Within GAM, a neutral P vacancy defect (v_P) in Al5NP4 [I-4] (30-atom cell, from the pure elements) is found to have a defect formation energy of 3.7 eV.
Within PBEsol, AgAu3Sc2(110) [P4mm] (12.4 Å film) is found to have a work function of 4.3 eV.
Within r2SCAN, the (100) surface of Ba2GaAsP [Pmmn] (4.3 Å film) is found to have a mean distance to the nearest neighbour of 2.645 Å, a distance between the film's outermost nuclei of 2.928 Å and a shortest distance between two atoms of 2.311 Å.
Within PET-MAD-S 1.6+D3(BJ) (machine-learned potential), Al2BP2As [I-4m2] is found to have a lowest optical phonon at the zone centre (negative if imaginary) of 110.8 cm⁻¹.
Within LDA, a neutral H self-interstitial (H_i) in K2HN3C3O3 [Cmcm] (24-atom cell) is found to have a net spin moment of the cell of 1 μB and a largest spin moment on one atom of 0.147 μB.
Within PBEsol, AuFe2Zr3 [P4/mmm] is found to have a density of states within about 0.2 eV of the Fermi level of 0.754 states/eV per atom, a shear modulus (Hill average) of 44.60 GPa, a Young's modulus (Hill average) of 122.3 GPa, an elastic constant C11 of 229.3 GPa, an elastic constant C12 of 98.24 GPa and an elastic constant C13 of 137.8 GPa.
Within r2SCAN, a neutral Ca vacancy defect (v_Ca) in BiCa2O4 [Fd-3m] (56-atom cell) is found to have a density of states within about 0.4 eV of the Fermi level of 0.294 states/eV per atom.
Fe substituting for Cu (site 1 of 2) in Cu3AsS4 [Pmn21] (1 in 12) was studied in HSE06, where its substitution energy equals 0.0 eV.
Within DD-r²SCANH, a neutral Nb vacancy (4-fold site) in MgTiNb2O8 [C2] (24-atom cell) is found to have a computed widest gap near the Fermi level of 1.609 eV, a net spin moment of the cell of 5 μB and a largest spin moment on one atom of 1.112 μB.
A Ga substitutional on Sn (Ga_Sn) (8-fold site) in Sn5AgSr2 [I4mm] (1 in 20) was studied in r2SCAN, where its substitution energy equals 0.1 eV.
Within r2SCAN, a Sr substitutional on Nb (Sr_Nb) in niobium subcarbide (Nb2C) [P-3m1] (1 in 18) is found to have a substitution energy of 4.6 eV.
A Sn substitutional on Bi (Sn_Bi) (site 1 of 2) in BiCaO3 [R3] (1 in 6) was studied in r²SCAN+D3(BJ)-ATM, where its net spin moment of the cell equals 1 μB and its largest spin moment on one atom equals 0.172 μB.
AgLi2NaI4(100) [I-42m] (9.9 Å film) was studied in LDA (remark: doubtful: it includes the strain energy of another functional's geometry), where its surface energy equals 0.4 J/m2.
A neutral Zr-on-Pd antisite defect (Zr_Pd) (site 1 of 4) in Pd9Zr2Y [P4/mmm] (24-atom cell) was studied in HSE06, where its density of states within about 0.4 eV of the Fermi level equals 0.328 states/eV per atom.
BiPdCuSe3(001) [P212121] (6.7 Å film) was studied in r²SCAN+D3(BJ)-ATM, where its ionization energy equals 5.3 eV.
Within PBEsol, In5N2As2Sb(010) [Cm] (6.0 Å film) is found to have an ionization energy of 5.0 eV.
Within HSEsol, a (110)-oriented film of MnMoV2 (about 8 Å thick, with Hf for the outermost Mn) is found to have a density of states within about 0.2 eV of the Fermi level of 0.692 states/eV per atom.
Within r²SCAN+rVV10, an Au substitutional on Cu (Au_Cu) (next to 4 Ag and 8 Al) in Al12Cu3Ag [Fmmm] (1 in 6) is found to have a density of states within about 0.4 eV of the Fermi level of 0.277 states/eV per atom.
Within HSE06, a neutral O vacancy defect (v_O) (4-fold site) in CoBaSe2O8 [R-3] (36-atom cell) is found to have a computed widest gap near the Fermi level of 4.069 eV, a computed gap between filled and empty levels of 4.069 eV, a net spin moment of the cell of 9 μB and a largest spin moment on one atom of 2.708 μB.
Within BLYP, the (10-10) surface of Sc4RhCu2Ga [R-3m] (6.6 Å film) (remark: doubtful: it includes the strain energy of another functional's geometry) is found to have a surface energy of 1.2 J/m2.
Within r2SCAN, a (10-10)-oriented film of SnTi2 (about 8 Å thick) is found to have a work function of 4.3 eV.
VHfO4(001) [Pmmm] (10.0 Å film) was studied in HSE06, where its net moment equals 0.2 μB/atom.
Within r2SCAN, a Bi substitutional on Mo (Bi_Mo) in molybdic oxide-II (1 in 8) is found to have a net spin moment of the cell of 1 μB and a largest spin moment on one atom of 0.883 μB.
Within HSE06, a neutral Al vacancy (site 3 of 3) in In5Al3As8 [Pm] (32-atom cell) is found to have a computed widest gap near the Fermi level of 0.911 eV and a computed gap between filled and empty levels of 0.000 eV.
Within PBEsol, Br substituting for O (next to 1 Cu) in Sr2CuO3 [Immm] (1 in 15) is found to have a density of states within about 0.4 eV of the Fermi level of 0.173 states/eV per atom.
Within r2SCAN, Sn2BaGe2(100) [I4/mmm] (7.4 Å film) is found to have a work function of 3.6 eV.
Within HSE06, a Nb substitutional on Mo (Nb_Mo) (next to 2 Mo and 6 Ta) in Mo3Ta5 [Pmm2] (1 in 12) is found to have a substitution energy of 0.4 eV.
Within LDA, SrCaPtAu [F-43m] is found to have a volume of 22 Å³/atom.
Ga10RhIr3Ba2 [Cm] was studied in HSE06, where its energy of formation equals -0.6 eV/atom.
NiRh5Ir4(110) [P4/mmm] (5.7 Å film) was studied in HSE06, where its density of states within about 0.2 eV of the Fermi level equals 0.599 states/eV per atom, its spin polarisation near the Fermi level equals -6.51 % and its largest spin moment on one atom equals 1.304 μB.
The (110) surface of Mn2VS4 [C2/m] (9.2 Å film) was studied in r2SCAN, where its surface energy equals 0.6 J/m2.
The (001) surface of Zr2CuGe4 [Cmcm] (9.4 Å film) was studied in PBEsol, where its surface energy equals 1.7 J/m2.